First-principles data

Cs₂PbBr₄ (C2/m, #12), (100) facet, 12.5 Å thick by PBEsol → ionisation energy 5.4 eV
WMoS₃Se, sheet by HSE06 (remark: doubtful) → ionisation energy 5.9 eV
ZrTiAg (P4/nmm, #129), (100) facet, 10.4 Å thick by HSE06 → workfunction 3.4 eV
Sr₂CuInO₃S (P4/nmm, #129), Ca at the Sr position (CaSr) (4-fold site), 1 in every 8 substituted by r2SCAN → lattice parameter a 4.091 Å, c 15.43 Å, mean distance between the dopant and its 4 nearest neighbours 2.413 Å, change in average atomic volume -1.016 %
ZnCr₂Te₄ (Fd3̄m, #227), neutral interstitial Zn (Znᵢ), calculated in a cell of 28 atoms by PBEsol+DMFT → largest persistent d-electron local moment in the paramagnet 3.772 μ_B, largest instantaneous d-electron local moment 3.934 μ_B
Hf₂Zr₂VS₁₀ (P3m1, #156), Cl at the S position (Cl_S) (site 2 of 10), 1 in every 30 substituted by r²SCAN+D3(BJ) → lattice parameter a 3.586 Å, c 28.99 Å, mean distance between the dopant and its 3 nearest neighbours 2.684 Å, change in average atomic volume -0.025 %
Zr₆FeAs₂ (P31m, #157), Si at the As position (SiAs), 1 in every 6 substituted by PBEsol+DMFT → largest persistent d-electron local moment in the paramagnet 0.352 μ_B, largest instantaneous d-electron local moment 1.791 μ_B
Mg₃Ir₂CuIn₃ (P6̄2m, #189) by PBEsol (remark: doubtful) → density of electronic states g(E) within roughly 0.2 eV on either side of the Fermi level 0.433 states/eV per atom
Y3AsS2 (Immm), (100) surface, 3.9 Å film by mBEEF (remark: doubtful: it includes the strain energy of another functional's geometry) → γ_surf 1.1 J/m2
KTlCl₄ (I4₁/a, #88) by r2SCAN → E_form -1.4 eV atom⁻¹
Ti₅Se₄ (I4/m, #87) by r2SCAN → density of electronic states g(E) within roughly 0.2 eV on either side of the Fermi level 0.718 states/eV per atom
Pt₈Ge (I4/mmm, #139), (001) facet, 5.9 Å thick by r2SCAN → γ_surf 1.8 J/m2
CoAu₂In₂ (P3m1, #156), Ga at the Au position (GaAu) (11-fold site), 1 in every 12 substituted by HSEsol → density of electronic states g(E) within roughly 0.4 eV on either side of the Fermi level 0.246 states/eV per atom, highest spin magnetic moment among all atomic sites 2.007 μ_B
Bi₄Sb₂S₂Te₇, Cd at the Bi position (CdBi) (site 2 of 4) in a sheet, dopant: Cd, 12.5% by rev-vdW-DF2 → theoretical maximum gap around the Fermi energy 0.875 eV, theoretical E_gap (HOMO-LUMO) 0.000 eV
CuCdGaS₃ (Cm, #8) by r2SCAN → cell volume per atom 21 Å³ per atom
Ru₂Co₃ (P3m1, #156), Pd at the Co position (PdCo) (site 4 of 6), dopant: Pd, 16.7% by PBEsol+DMFT → largest persistent d-electron local moment in the paramagnet 1.085 μ_B, largest instantaneous d-electron local moment 1.717 μ_B